Within RPBE//rev-vdW-DF2, the reaction Ru(hfac)2* + O* → Ru(CF3C(O)CC(CF3)O)(hfac)* + OH* on Ru(0001) (hfac: hexafluoroacetylacetonate) is found to have an activation barrier from the separately adsorbed reactants of 2.11 eV.
Within RPBE//rev-vdW-DF2, the reaction H2O* + F* → HF* + OH* on Mo(321) is found to have an activation barrier from the separately adsorbed reactants of 0.64 eV.
the reaction cyclo[C(CHC)CCHCHCH]* + O* → cyclo[C(CHC)CCCHCH]* + OH* on Ir(111) was studied in optB88-vdW//rev-vdW-DF2 (remark: the same calculation in rev-vdW-DF2 missed its lab check), where its activation barrier from the separately adsorbed reactants equals 1.49 eV.
Within RPBE//rev-vdW-DF2, the reaction CH2CHC* + O* → CHCHC* + OH* on the Rh(111) surface is found to have an activation barrier from the separately adsorbed reactants of 1.42 eV.